| formula | case | method | remark | mean energy of the Ga s level in the conduction band (above the valence band edge) [eV] | bottom of the Ga s level in the conduction band (above the valence band edge) [eV] | top of the Ga s level in the conduction band (above the valence band edge) [eV] | filling of the Ga s level in the conduction band [%] | share on Ga of the Ga s level in the conduction band [%] |
|---|---|---|---|---|---|---|---|---|
| wurtzite CdSe (P6₃mc) containing 1.1×10²¹ cm⁻³ of Ga on the Cd site (6.25% substitution) | neutral dopants in a periodic supercell, lattice constants fixed at the undoped r2SCAN+rVV10 values, without SOC | TASK on r2SCAN geometries | not checked against measurements; its carriers are neither clearly free nor bound | 2.88 | 2.14 | 3.26 | 40 | 34 |